Simulation summary

Task: estimate the LAK on r2SCAN geometries result for an O atom (bonded to 3 In; to 4 In without the defect; 3.73 Å from the defect) at interstitial H (charge -1; as a hydroxyl; nearest metals Zn at 2.4 Å, Zn at 2.4 Å, Ga at 2.6 Å, In at 2.9 Å and In at 3.5 Å) in low-density amorphous InGaZnO₄ (5.24 g/cm³) (remark: such values missed their lab check; a learned potential made the glass; it may ionize in a larger cell; metals trap two of the electrons, and in HSE06 such forms are almost never as stable as charge +1).
Answer: NQCC C_Q for ¹⁷O 4.51 MHz

Q: What does r2SCAN on r2SCAN+rVV10 geometries give for intact adsorbed W(NtBu)2(NMe2)2 on bare α-Al₂O₃ (0001) substrate (areal coverage of 0.73 per square nanometer)?
A: The change in vacuum level on adsorption (after minus before) is -1.35 eV.

Task: estimate the r2SCAN+rVV10 result for an isolated slab with 7 metal-atom layers built from bulk antipolar Pbca Hf₀.₅Zr₀.₅O₂ in the (210) orientation (indexed with a = 10.0 Å, b = 5.2 Å, c = 5.1 Å, alternating Hf/Zr layers, no adsorbates) (remark: not checked against measurements).
Answer: average bond length in cation layer 7 from the surface with the higher vacuum level 2.069 Å

Task: estimate the r2SCAN result for an O atom (bonded to 1 In, 1 Ga and 1 Zn; 2.90 Å from the defect) at an O vacancy (charge 0; the missing O was bonded to 1 In and 2 Ga; nearest metals Ga at 1.5 Å, Ga at 1.6 Å, In at 2.3 Å, Zn at 3.1 Å and Ga at 3.4 Å) in amorphous multicomponent oxide with In, Ga and Zn cations in a mole ratio of 1:1:2 (remark: not checked against measurements; a learned potential made the glass; with the core hole its sign may differ).
Answer: O 1s BE shift (initial state only) vs. mean O BE of the defect-free film -0.12 eV and initial-state chemical shift of the O 1s XPS binding energy from the same atom's defect-free value -0.10 eV